First-principles data

r2SCAN+rVV10 with HSE06 band edges predicts that an Y(0001) contact to 1L GaSe (remark: the sheet didn't stay whole; this method failed a lab check: a barrier's change between two contacts, against spectra) has an electron barrier of 1.95 eV and a hole barrier of 1.04 eV.
r2SCAN+rVV10 with HSE06 band edges predicts that tetragonal In(110) on top of orthorhombic CaH₂(100) (remark: this method failed a lab check: a barrier's change between two metals on one substrate) has an electron barrier of 1.76 eV and a hole barrier of 2.37 eV.
r2SCAN+rVV10 with HSE06 band edges predicts that cubic Cu(110) on top of orthorhombic Sr₂PdO₃(001) (remark: this method failed a lab check: a barrier's change between two metals on one substrate) has an electron barrier of 0.432 eV and a hole barrier of 1.60 eV.
r2SCAN+rVV10 with HSE06 band edges predicts that tetragonal In(101) on top of trigonal MgBr₂(0001) (remark: this method failed a lab check: a barrier's change between two metals on one substrate) has an electron barrier of 1.29 eV and a hole barrier of 4.17 eV.
r2SCAN+rVV10 with HSE06 band edges gives Im-3m W(110) on F-43m BAs(111)A, fit 4 (remark: this method failed a lab check: a barrier's change between two metals on one substrate) an electron barrier of 0.839 eV and a hole barrier of 0.915 eV.
r2SCAN with HSE06 band edges predicts that Si(110) with a Sr₅Si₃ overlayer has an electron barrier of 0.453 eV and a hole barrier of 0.666 eV.
r2SCAN+rVV10 with HSE06 band edges gives cubic TiN(100) on top of cubic MgO(100) (remark: this method failed a lab check: a barrier's change between two metals on one substrate) an electron barrier of 1.95 eV and a hole barrier of 4.74 eV.
r2SCAN+rVV10 with HSE06 band edges predicts that W(110) on BeO(10−10) (wurtzite structure) has an electron barrier of 5.24 eV.
r2SCAN+rVV10 with HSE06 band edges gives hexagonal Zn(0001) on top of rhombohedral InF₃(0001) (remark: this method failed a lab check: a barrier's change between two metals on one substrate) an electron barrier of 0.945 eV and a hole barrier of 5.49 eV.
r2SCAN+rVV10 with HSE06 band edges gives I4/mmm ZrAl3(001) on F-43m BeSe(110) (remark: this method failed a lab check: a barrier's change between two metals on one substrate) an electron barrier of 1.32 eV and a hole barrier of 2.02 eV.
r2SCAN+rVV10 with HSE06 band edges gives a Ru(0001) contact to 1L GeS (remark: the sheet didn't stay whole; this method failed a lab check: a barrier's change between two contacts, against spectra) an electron barrier of 0.790 eV and a hole barrier of 1.61 eV.
r2SCAN+rVV10 with HSE06 band edges predicts that hexagonal Ti(0001) on top of rhombohedral MnTiO₃(0001) (remark: this method failed a lab check: a barrier's change between two metals on one substrate) has an electron barrier of 0.652 eV and a hole barrier of 2.70 eV.
r2SCAN+rVV10 with HSE06 band edges predicts that cubic TaN(100) on top of hexagonal GaN(101̄0) (remark: this method failed a lab check: a barrier's change between two metals on one substrate) has an electron barrier of 0.884 eV and a hole barrier of 2.32 eV. As measured, TaN on GaN has a Schottky barrier for electrons of 0.68 eV.
r2SCAN+rVV10 with HSE06 band edges gives cubic LaZn(110) on top of cubic CdF₂(110) (remark: this method failed a lab check: a barrier's change between two metals on one substrate) an electron barrier of 0.230 eV and a hole barrier of 4.99 eV.
r2SCAN+rVV10 with HSE06 band edges gives the AlF₃(112̄0)/Al₃Sc(111) interface an electron barrier of 1.83 eV.
r2SCAN+rVV10 with HSE06 band edges gives P63/mmc Zn(0001) on F-43m GaP(111)B (remark: this method failed a lab check: a barrier's change between two metals on one substrate) an electron barrier of 1.74 eV and a hole barrier of 0.469 eV.
r2SCAN+rVV10 with HSE06 band edges gives the Ca-terminated CaSnO₃(010)/Ni(001) interface an electron barrier of 0.628 eV.
r2SCAN+rVV10 with HSE06 band edges predicts that tetragonal La₂BiO₂(103) on top of cubic Si(110), lattice match 4 (remark: this method failed a lab check: a barrier's change between two metals on one substrate) has an electron barrier of 0.590 eV and a hole barrier of 0.526 eV.
r2SCAN+rVV10 with HSE06 band edges predicts that hexagonal TaS₂(0001) on top of cubic ZnS(100) (remark: this method failed a lab check: a barrier's change between two metals on one substrate) has an electron barrier of 3.01 eV and a hole barrier of 0.399 eV.
r2SCAN with hybrid band edges predicts that amorphous Si0.9P0.1O2.05 on GaN (remark: a learned potential made the glass; this method failed a lab check: barrier for electrons) has an electron barrier of 4.01 eV.
r2SCAN+rVV10 with HSE06 band edges gives cubic BaNbO₃(111) on top of rhombohedral CaSnF₆(011̄2) (remark: this method failed a lab check: a barrier's change between two metals on one substrate) an electron barrier of 0.430 eV and a hole barrier of 7.54 eV.
r2SCAN+rVV10 with HSE06 band edges predicts that hexagonal Ti(0001) on top of cubic CdSe(110) (remark: this method failed a lab check: a barrier's change between two metals on one substrate) has an electron barrier of -0.391 eV and a hole barrier of 1.78 eV.
r2SCAN+rVV10 with HSE06 band edges gives cubic Al(111) on top of tetragonal SnO₂(101) (remark: this method failed a lab check: a barrier's change between two metals on one substrate) an electron barrier of -0.153 eV and a hole barrier of 3.01 eV.
r2SCAN+rVV10 with HSE06 band edges predicts that hexagonal Os(0001) on top of rhombohedral Al₂O₃(0001) (remark: this method failed a lab check: a barrier's change between two metals on one substrate) has an electron barrier of 3.57 eV and a hole barrier of 4.63 eV.
r2SCAN with HSE06 band edges predicts that BeTe(110) with a V overlayer (remark: this method failed a lab check: a barrier's change between two contacts on one III–V crystal; this method failed a lab check: a barrier's change between two nitrides or other such compounds on Si or Ge) has an electron barrier of 1.23 eV and a hole barrier of 1.18 eV.
r2SCAN+rVV10 with HSE06 band edges predicts that a W(111) contact to 1L phosphorene (remark: the sheet didn't stay whole; this method failed a lab check: a barrier's change between two contacts, against spectra) has an electron barrier of 0.844 eV and a hole barrier of 0.673 eV.
r2SCAN+rVV10 with HSE06 band edges predicts that a TiS₂ contact to 1L ZrNCl (remark: this method failed a lab check: a barrier's change between two contacts, against spectra) has an electron barrier of 1.42 eV and a hole barrier of 1.46 eV.
r2SCAN+rVV10 with HSE06 band edges predicts that cubic FeCo(110) on top of cubic Na₂Te(110) (remark: this method failed a lab check: a barrier's change between two metals on one substrate) has an electron barrier of 0.229 eV and a hole barrier of 2.49 eV.
r2SCAN with HSE06 band edges predicts that Ru on CdS(10-10) (remark: this method failed a lab check: a barrier's change between two contacts on one III–V crystal; this method failed a lab check: a barrier's change between two nitrides or other such compounds on Si or Ge) has an electron barrier of -0.0341 eV and a hole barrier of 2.20 eV. In the lab, Ru on CdS shows a Schottky barrier for electrons of 0.75 eV (n-type, in hydrogen atmosphere).
r2SCAN+rVV10 with HSE06 band edges predicts that cubic Au(111) on top of orthorhombic GeSe(100) (remark: this method failed a lab check: a barrier's change between two metals on one substrate) has an electron barrier of 0.814 eV and a hole barrier of 0.517 eV.
r2SCAN+rVV10 with HSE06 band edges gives cubic Al(110) on top of cubic BeS(110) (remark: this method failed a lab check: a barrier's change between two metals on one substrate) an electron barrier of 1.05 eV and a hole barrier of 3.03 eV.
r2SCAN+rVV10 with HSE06 band edges gives Fm-3m CoSi2(110) on Fm-3m MgO(100) (remark: this method failed a lab check: a barrier's change between two metals on one substrate) an electron barrier of 3.86 eV and a hole barrier of 2.84 eV.